DFT results

anatase TiO2 co-doped with 1 Mg and 2 Ta on Ti sites per 8 formula units, lowest arrangement found, stress-free, space group Cm, the ideal anatase cell's axes a ≤ b / r2SCAN+rVV10 (remark: not checked against measurements; includes local shifts around the defects) / average polar shift of Ti in the a direction: 0.000 angstrom / polar displacement parallel to b averaged over titanium sites: 0.013 angstrom / mean Ti polar displacement along the c axis: 0.028 angstrom
anatase TiO2 with 1 Mg for Ti and 2 F for O in 16 formula units, lowest arrangement found, stress-free, space group C2, the ideal anatase cell's axes a ≤ b / DFT (LDA) (remark: not checked against measurements; includes local shifts around the defects) / average polar shift of Ti in the a direction: 0.007 angstrom / polar displacement parallel to b averaged over titanium sites: 0.007 angstrom / mean Ti polar displacement along the c axis: 0.000 angstrom / ionic polarisation using formal charges: 2.2 μC/cm2
rutile TiO2 with 1 Ta for Ti and 1 N for O in 8 formula units, lowest arrangement found, stress-free, space group Cm, the ideal rutile cell's axes a ≤ b / r2SCAN+rVV10 (remark: not checked against measurements; undoped rutile TiO2 comes out much too soft; includes local shifts around the defects) / average polar shift of Ti in the a direction: 0.010 angstrom / polar displacement parallel to b averaged over titanium sites: 0.010 angstrom / mean Ti polar displacement along the c axis: 0.002 angstrom
Al-doped rutile TiO2 with 1 Al replacing Ti and 1 interstitial H per 8 formula units, lowest arrangement found, (101) film clamped to the lattice of SnO2, space group P1, the ideal rutile cell's axes / DFT-PBEsol (remark: not checked against measurements; for one orientation of the dopants; undoped rutile TiO2 comes out much too soft; includes local shifts around the defects) / average polar shift of Ti in the a direction: 0.004 angstrom / polar displacement parallel to b averaged over titanium sites: 0.132 angstrom / mean Ti polar displacement along the c axis: 0.052 angstrom